DFT results

OFR2 gives CuTcF6 (space group R-3, rhombohedral) (remark: doubtful: the average over energy may be far from the value at the Fermi level itself, and can even change the other way) a density of states within about 0.2 eV of the Fermi energy of 1.484 states/eV per atom.

optB88-vdW predicts that InGaZn2 (space group Pmma, orthorhombic) has a density of states within about 0.2 eV of the Fermi energy of 0.338 states/eV per atom.

r²SCAN predicts that AlNi4Nb (space group F-43m, cubic) has a density of states within about 0.2 eV of the Fermi energy of 0.990 states/eV per atom, a Hill shear modulus of 89.81 GPa, a Young's modulus E in the Hill approximation of 236.5 GPa, a second-order elastic constant C11 of 309.0 GPa, a second-order elastic constant C12 of 167.8 GPa and a second-order elastic constant C44 of 105.5 GPa.

r²SCAN predicts that PdAu3Ga6 (space group P3m1) (at 12 GPa) has a density of states within about 0.2 eV of the Fermi energy of 0.264 states/eV per atom.

vdW-DF-cx predicts that Ni2ZrGe (space group P6_3/mmc, hexagonal) has a density of states within about 0.2 eV of the Fermi energy of 0.723 states/eV per atom.

GGA-PBEsol gives NbTi4N5 (space group I4/mmm, tetragonal) (at the lattice parameters of Ti4CrN5) a density of states within about 0.2 eV of the Fermi energy of 0.381 states/eV per atom.

HISS gives ZnHf3O (space group Cmcm, orthorhombic) (at the lattice parameters of Hf3NiO) a density of states within about 0.2 eV of the Fermi energy of 0.357 states/eV per atom.

GGA-PBEsol gives Ti3TaC4 (space group Pm-3m, cubic) (at the lattice parameters of Hf3TaC4) a density of states within about 0.2 eV of the Fermi energy of 0.251 states/eV per atom, a Hill shear modulus of 131.1 GPa, a Young's modulus E in the Hill approximation of 303.0 GPa, a second-order elastic constant C11 of 279.4 GPa, a second-order elastic constant C12 of 80.52 GPa and a second-order elastic constant C44 of 157.7 GPa.